Calculated properties

Within r²SCAN+rVV10 on rev-vdW-DF2 geometries, an ordered monolayer of the alkyne C12H5F17 (Ge-H* + R-C≡CH → Ge-CH=CHR*, R = 1H,1H,2H,2H-perfluorodecyl) on Ge(111) with a full monolayer of atomic H in atop positions (packing density 3.61 molecules/nm², 2 per supercell) (remark: not checked against measurements) is found to have a reaction energy per molecule (from the uncoated surface and the gas, negative if favourable) of -2.80 eV. Within optB88-vdW on rev-vdW-DF2 geometries, an ordered monolayer of the amine C8H19N (R-NH2 → RNH2*, R = octyl) on Ag(111) (clean surface) (packing density 4.63 molecules/nm², 1 per supercell) (remark: not checked against measurements) is found to have a reaction energy per molecule (from the uncoated surface and the gas, negative if favourable) of -1.34 eV. An ordered monolayer of the thiol C18H38S (R-SH → RS* + ½ H2, R = octadecyl) on Ru(0001) (clean surface) (packing density 3.97 molecules/nm², 1 per supercell) was studied in BEEF-vdW on rev-vdW-DF2 geometries (remark: not checked against measurements), where its reaction energy per molecule (from the uncoated surface and the gas, negative if favourable) equals -2.88 eV and its work function of the uncoated surface equals 5.23 eV. An ordered monolayer of the carboxylic acid C5H10O2 (R-COOH → RCOO* + ½ H2, R = butyl) on Nb(110) (clean surface) (packing density 5.21 molecules/nm², 2 per supercell) was studied in r²SCAN+rVV10 on rev-vdW-DF2 geometries (remark: not checked against measurements; a carboxylate has bent over, and binds through its carbon too), where its reaction energy per molecule (from the uncoated surface and the gas, negative if favourable) equals -3.54 eV. Within optB88-vdW on rev-vdW-DF2 geometries, an ordered monolayer of the phosphonic acid C7H9O3P (R-PO(OH)2 → RPO3H* + H*, R = benzyl, H* on a surface anion) on HfO₂(1̄11) (monoclinic, clean surface) (packing density 2.29 molecules/nm², 1 per supercell) (remark: not checked against measurements; protons moved, so the layer isn't quite the equation's product) is found to have a reaction energy per molecule (from the uncoated surface and the gas, negative if favourable) of -4.32 eV. Within BEEF-vdW on rev-vdW-DF2 geometries, an ordered monolayer of the phosphonic acid C10H6F17O3P (R-PO(OH)2 → RPO3H* + ½ H2, R = 1H,1H,2H,2H-perfluorodecyl) on bare WC(0001), ending in W (packing density 2.73 molecules/nm², 1 per supercell) (remark: not checked against measurements) is found to have a reaction energy per molecule (from the uncoated surface and the gas, negative if favourable) of -2.96 eV and a work function of the uncoated surface of 5.09 eV. Within BEEF-vdW on rev-vdW-DF2 geometries, an ordered monolayer of the carboxylic acid C12H25NO2 (R-COOH → RCOO* + ½ H2, R = 11-aminoundecyl) on bare Cu(100) (4.51 molecules per nm², 2 per cell) (remark: not checked against measurements) is found to have a reaction energy per molecule (from the uncoated surface and the gas, negative if favourable) of -1.55 eV and a work function of the uncoated surface of 4.73 eV. Within optB88-vdW on rev-vdW-DF2 geometries, an ordered monolayer of the sulfonic acid C18H38O3S (R-SO3H → RSO3* + ½ H2, R = octadecyl) on Ir(111) (clean surface) (packing density 5.24 molecules/nm², 1 per supercell) (remark: not checked against measurements; a thicker slab probably binds a little more strongly) is found to have a reaction energy per molecule (from the uncoated surface and the gas, negative if favourable) of -2.83 eV. Within BEEF-vdW on rev-vdW-DF2 geometries, an ordered monolayer of the alcohol C18H38O (R-OH → RO* + H*, R = octadecyl, H* on a surface anion) on rutile GeO₂, clean (110) surface (packing density 3.74 molecules/nm², 2 per supercell) (remark: not checked against measurements; sensitive to the slab's thickness; protons moved, so the layer isn't quite the equation's product) is found to have a reaction energy per molecule (from the uncoated surface and the gas, negative if favourable) of -2.31 eV. An ordered monolayer of the alcohol C18H38O (R-OH → RO* + H*, R = octadecyl, H* on a surface anion) on rutile SnO₂, clean (110) surface (packing density 2.33 molecules/nm², 1 per supercell) was studied in rev-vdW-DF2 (remark: not checked against measurements; sensitive to the slab's thickness), where its reaction energy per molecule (from the uncoated surface and the gas, negative if favourable) equals -3.27 eV and its reaction energy per area (from the uncoated surface and the gas, negative if favourable) equals -7.6 eV/nm². An ordered monolayer of the carboxylic acid C3H6O2 (R-COOH → RCOO* + ½ H2, R = ethyl) on Rh(111) (clean surface) (packing density 5.36 molecules/nm², 1 per supercell) was studied in rev-vdW-DF2 (remark: not checked against measurements), where its reaction energy per molecule (from the uncoated surface and the gas, negative if favourable) equals -1.00 eV, its reaction energy per area (from the uncoated surface and the gas, negative if favourable) equals -5.4 eV/nm² and its work function of the uncoated surface equals 5.46 eV. An ordered monolayer of the carboxylic acid C7HF5O2 (R-COOH → RCOO* + H*, R = pentafluorophenyl, H* on a surface anion) on bare anatase TiO2(101) (2.58 molecules per nm², 1 per cell) was studied in r²SCAN+rVV10 on rev-vdW-DF2 geometries (remark: not checked against measurements), where its reaction energy per molecule (from the uncoated surface and the gas, negative if favourable) equals -2.00 eV. Within r²SCAN+rVV10 on rev-vdW-DF2 geometries, an ordered monolayer of the carboxylic acid C19H38O2 (R-COOH → RCOO* + ½ H2, R = octadecyl) on Pd(111) (clean surface) (packing density 5.09 molecules/nm², 1 per supercell) (remark: not checked against measurements; r2SCAN+rVV10's magnetism here may be an artefact) is found to have a reaction energy per molecule (from the uncoated surface and the gas, negative if favourable) of -1.78 eV and a work function of the uncoated surface of 5.34 eV. Within rev-vdW-DF2, an ordered monolayer of the amine C6H7N (R-NH2 → RNH2*, R = phenyl) on adsorbate-free MgO(100) (packing density 4.55 molecules/nm², 2 per supercell) (remark: not checked against measurements; not every molecule is bonded to the surface) is found to have a reaction energy per molecule (from the uncoated surface and the gas, negative if favourable) of -0.87 eV and a reaction energy per area (from the uncoated surface and the gas, negative if favourable) of -4.0 eV/nm². Within r²SCAN+rVV10 on rev-vdW-DF2 geometries, an ordered monolayer of the carboxylic acid C11H5F17O2 (R-COOH → RCOO* + H*, R = 1H,1H,2H,2H-perfluorodecyl, H* on a surface anion) on bare wurtzite ZnO(10-10) (2.39 molecules per nm², 2 per cell) (remark: not checked against measurements) is found to have a reaction energy per molecule (from the uncoated surface and the gas, negative if favourable) of -3.42 eV. Within r²SCAN+rVV10 on rev-vdW-DF2 geometries, an ordered monolayer of the sulfonic acid C8H18O3S (R-SO3H → RSO3* + ½ H2, R = octyl) on bare Au(111) (3.43 molecules per nm², 1 per cell) (remark: not checked against measurements; without the herringbone reconstruction) is found to have a reaction energy per molecule (from the uncoated surface and the gas, negative if favourable) of -0.77 eV and a work function of the uncoated surface of 5.26 eV. An ordered monolayer of the phosphonic acid C8H19O3P (R-PO(OH)2 → RPO3H* + ½ H2, R = octyl) on Ni(111) (clean surface) (packing density 3.85 molecules/nm², 1 per supercell) was studied in rev-vdW-DF2 (remark: not checked against measurements), where its reaction energy per molecule (from the uncoated surface and the gas, negative if favourable) equals -1.96 eV, its reaction energy per area (from the uncoated surface and the gas, negative if favourable) equals -7.5 eV/nm² and its work function of the uncoated surface equals 5.37 eV. An ordered monolayer of the carboxylic acid C11H5F17O2 (R-COOH → RCOO* + ½ H2, R = 1H,1H,2H,2H-perfluorodecyl) on Al(111) (clean surface) (packing density 3.63 molecules/nm², 1 per supercell) was studied in r²SCAN+rVV10 on rev-vdW-DF2 geometries (remark: not checked against measurements; a thicker slab binds a little more weakly), where its reaction energy per molecule (from the uncoated surface and the gas, negative if favourable) equals -2.66 eV. Within rev-vdW-DF2, an ordered monolayer of the alkyne C14H26 (C-H* + R-C≡CH → C-CH=CHR*, R = dodecyl) on diamond(111), with one H on each top C atom (3.65 molecules per nm², 1 per cell) (remark: not checked against measurements) is found to have a reaction energy per molecule (from the uncoated surface and the gas, negative if favourable) of -2.13 eV and a reaction energy per area (from the uncoated surface and the gas, negative if favourable) of -7.8 eV/nm². Within r²SCAN+rVV10 on rev-vdW-DF2 geometries, an ordered monolayer of the phosphonic acid C11H25O3P (R-PO(OH)2 → RPO3H* + ½ H2, R = undecyl) on adsorbate-free NiAl(110) (packing density 4.33 molecules/nm², 1 per supercell) (remark: not checked against measurements) is found to have a reaction energy per molecule (from the uncoated surface and the gas, negative if favourable) of -3.24 eV and a work function of the uncoated surface of 4.90 eV. An ordered monolayer of the thiol C11H25NS (R-SH → RS* + ½ H2, R = 11-aminoundecyl) on bare Pt(111) (4.28 molecules per nm², 2 per cell) was studied in optB88-vdW on rev-vdW-DF2 geometries (remark: not checked against measurements), where its reaction energy per molecule (from the uncoated surface and the gas, negative if favourable) equals -2.79 eV. An ordered monolayer of the phosphonic acid C12H27O3P (R-PO(OH)2 → RPO3H* + ½ H2, R = dodecyl) on uncoated beta-Mo₂N(001) (packing density 3.69 molecules/nm², 2 per supercell) was studied in optB88-vdW on rev-vdW-DF2 geometries (remark: not checked against measurements; r2SCAN+rVV10's magnetism here may be an artefact; the uncoated surface has a lower, rebuilt form; protons moved, so the layer isn't quite the equation's product), where its reaction energy per molecule (from the uncoated surface and the gas, negative if favourable) equals -4.60 eV. Within optB88-vdW on rev-vdW-DF2 geometries, an ordered monolayer of C6H6O (R-OH → RO* + H*, R = phenyl, H* on a surface anion) on bare tetragonal SrTiO3(001), TiO2-ended (4.95 molecules per nm², 3 per cell) (remark: not checked against measurements) is found to have a reaction energy per molecule (from the uncoated surface and the gas, negative if favourable) of -1.84 eV. An ordered monolayer of the carboxylic acid C3H6O2 (R-COOH → RCOO* + ½ H2, R = ethyl) on adsorbate-free RuAl(110) (packing density 3.99 molecules/nm², 1 per supercell) was studied in r²SCAN+rVV10 on rev-vdW-DF2 geometries (remark: not checked against measurements; r2SCAN+rVV10's magnetism here may be an artefact), where its reaction energy per molecule (from the uncoated surface and the gas, negative if favourable) equals -1.48 eV and its work function of the uncoated surface equals 4.81 eV. Within BEEF-vdW on rev-vdW-DF2 geometries, an ordered monolayer of the phosphonic acid C4H11O3P (R-PO(OH)2 → RPO3* + H2, R = butyl) on bare Ta(110) (3.72 molecules per nm², 2 per cell) (remark: not checked against measurements) is found to have a reaction energy per molecule (from the uncoated surface and the gas, negative if favourable) of -3.91 eV and a work function of the uncoated surface of 5.01 eV. Within r²SCAN+rVV10 on rev-vdW-DF2 geometries, an ordered monolayer of the thiol C7H8S (R-SH → RS* + ½ H2, R = benzyl) on Mo(110) (clean surface) (packing density 4.77 molecules/nm², 2 per supercell) (remark: not checked against measurements) is found to have a reaction energy per molecule (from the uncoated surface and the gas, negative if favourable) of -2.97 eV and a work function of the uncoated surface of 4.77 eV. Within optB88-vdW on rev-vdW-DF2 geometries, an ordered monolayer of the carboxylic acid C5H10O2 (R-COOH → RCOO* + H*, R = butyl, H* on a surface anion) on adsorbate-free RuO₂(110) (packing density 3.4 molecules/nm², 2 per supercell) (remark: not checked against measurements; r2SCAN+rVV10's magnetism here may be an artefact; without spin, though the layer may be magnetic) is found to have a reaction energy per molecule (from the uncoated surface and the gas, negative if favourable) of -2.88 eV. An ordered monolayer of the carboxylic acid C7H6O2 (R-COOH → RCOO* + ½ H2, R = phenyl) on uncoated θ-TaN(0001) whose outermost layer is Ta (packing density 4.48 molecules/nm², 2 per supercell) was studied in BEEF-vdW on rev-vdW-DF2 geometries (remark: not checked against measurements; the uncoated surface has a lower, rebuilt form; a carboxylate has bent over, and binds through its carbon too; a packing with broken molecules is lower, so the layer may not last), where its reaction energy per molecule (from the uncoated surface and the gas, negative if favourable) equals -2.72 eV. Within BEEF-vdW on rev-vdW-DF2 geometries, an ordered monolayer of the phosphonic acid C7H9O3P (R-PO(OH)2 → RPO3H* + H*, R = benzyl, H* on a surface anion) on adsorbate-free AlN(101̄0) (packing density 4.32 molecules/nm², 2 per supercell) (remark: not checked against measurements; protons moved, so the layer isn't quite the equation's product; the molecules pull a cation off the surface, and may etch it) is found to have a reaction energy per molecule (from the uncoated surface and the gas, negative if favourable) of -5.61 eV. An ordered monolayer of the thiol C10H5F17S (R-SH → RS* + ½ H2, R = 1H,1H,2H,2H-perfluorodecyl) on Re(0001) (clean surface) (packing density 2.54 molecules/nm², 1 per supercell) was studied in rev-vdW-DF2 (remark: not checked against measurements), where its reaction energy per molecule (from the uncoated surface and the gas, negative if favourable) equals -2.63 eV, its reaction energy per area (from the uncoated surface and the gas, negative if favourable) equals -6.7 eV/nm² and its work function of the uncoated surface equals 5.28 eV. Within BEEF-vdW on rev-vdW-DF2 geometries, an ordered monolayer of the phosphonic acid C11H26NO3P (R-PO(OH)2 → RPO3H* + H*, R = 11-aminoundecyl, H* on a surface anion) on WO₃(001) (monoclinic, clean surface) (packing density 3.69 molecules/nm², 2 per supercell) (remark: not checked against measurements; protons moved, so the layer isn't quite the equation's product) is found to have a reaction energy per molecule (from the uncoated surface and the gas, negative if favourable) of -2.04 eV.